{"formula": "titanium trialuminide", "sg": "I4/mmm, #139", "case": "antisite–interstitial pair (Ti_Al + Al_i), lowest-energy structure identified, Al3Ti-type (D0_22) host", "xc": "DFT-r2SCAN", "magnetic moment of the antisite Ti atom [μB]": 0.47}